At the LAK with a full core hole on r²SCAN geometries level, an O atom (neighbours Zn at 1.84 Å (which has 3 O), Zn at 1.94 Å (5 O), In at 2.03 Å (6 O)) in a-InGaZnO4 model prepared by cooling at 270 K/ps (undefected host, quenched structure no. 3, broadening width 1 eV, energies corrected to reproduce the experimental peak in ZnO) (remark: not checked against measurements; a learned potential made the glass) shows a σ_peak (O K-edge absorption, 1st of 3 peaks) of 0.82 Mb, an O K-edge XANES peak height (absolute cross section, 2nd of 3 peaks) of 0.71 Mb and a σ_peak (O K-edge XAS, peak 3 of 3) of 0.79 Mb.